With PBE, we obtain for a magnesium silicon nitride(11-20) slab in R3m (film thickness 4.6 Å) an electron affinity of 3.78 eV.
With PBEsol, we obtain for the (11-20) surface of hexagonal-diamond Ge in P63/mmc (6.0 Å film, hydrogen-capped) an electron affinity of 3.06 eV.
Calculations on a β-tin nitride(0001) slab in P63/m (film thickness 3.4 Å) with PBEsol yield an electron affinity of 4.88 eV.
With LDA, we obtain for a chalcopyrite copper aluminum diselenide(110) slab (film thickness 7.9 Å) an electron affinity of 4.25 eV.
Calculations on a free-standing 2D crystal of zinc titanium antimonide (ZnTiSb2) in R3m (number of layers: 2) with PBE+D3(BJ) (remark: doubtful) yield an electron affinity of 4.35 eV.
With r2SCAN, we obtain for a Ga2AlP2As(010) slab in Imm2 (film thickness 7.8 Å) an electron affinity of 4.19 eV.
With HSE06, we obtain for a (001)-oriented slab of zirconium titanate (film thickness ca. 8 Å, Miller indices {001} in the underlying tetragonal lattice, Se substitution at the outermost O positions) an electron affinity of 4.80 eV.
With r2SCAN, we obtain for a perovskite calcium manganite(100) slab in Pnma (film thickness 5.4 Å) (remark: not the ground state) an electron affinity of 4.55 eV.
With HSE06@PBE, we obtain for the (010) surface of Sn3Ge3SeS2Te3 in Cm (18.6 Å film) an electron affinity of 3.92 eV.
With rev-vdW-DF2, we obtain for a free-standing 2D crystal of SnGeSe2 in Pmc21 (number of layers: 3) (remark: doubtful) an electron affinity of 4.47 eV.
With r2SCAN+rVV10, we obtain for a sheet of Ge2Sb2S5 in P-3m1 (2 layers) an electron affinity of 4.79 eV.
With PBEsol, we obtain for a (11-20) slab of indium gallium arsenide (In2Ga3As5) in R3m (film thickness 4.1 Å) an electron affinity of 3.70 eV.
Measurements on SiO2 (amorphous) find an electron affinity of 0.9 eV (300 K, approximate). Calculations on a (110) slab of orthorhombic tridymite (silica) in C2221 (film thickness 13.2 Å) with PBE yield an electron affinity of 4.94 eV.
Calculations on a (010) slab of magnesium zinc telluride (Mg2Zn3Te5) in R3m (film thickness 4.4 Å) with PBE+U yield an electron affinity of 2.95 eV.
Calculations on a silver bismuth sulfide(11-20) slab in R-3m (film thickness 8.0 Å) with PBEsol yield an electron affinity of 3.94 eV.
With r2SCAN+rVV10, we obtain for a free-standing 2D crystal of bismuth telluroiodide in P3m1 (number of layers: 2) (remark: doubtful) an electron affinity of 3.92 eV.
With HSE06, we obtain for a sheet of As2Te3 in C2/m (3 layers) (remark: doubtful: the step to a band edge, which was taken from another method's bands, may not hold here) an electron affinity of 4.16 eV.
Calculations on the (110) surface of CaV2O6 in C2/m (3.4 Å film) with PBE yield an electron affinity of 4.47 eV.
With PBEsol, we obtain for a GeSiO4(001) slab in P21 (film thickness 7.0 Å) an electron affinity of 5.13 eV.
Calculations on the (11-20) surface of In2GaAlO6 in R-3 (10.5 Å film) with HSE06@PBE yield an electron affinity of 4.87 eV.
Calculations on a 2H-silicon(0001) slab (12.7 Å slab, dangling bonds saturated with H) with HSE06 yield an electron affinity of 3.56 eV.
With PBE+D3(BJ), we obtain for a (100) slab of indium aluminum nitride (InAlN2) in Pna21 (film thickness 11.5 Å) an electron affinity of 4.15 eV.
With PBE, we obtain for a (11-20) slab of magnesium cadmium sulfide (MgCdS2) in P3m1 (film thickness 8.2 Å) an electron affinity of 3.88 eV.
Calculations on a delafossite AgRhO2(11-20) slab in R-3m (film thickness 6.2 Å) with SCAN yield an electron affinity of 4.29 eV.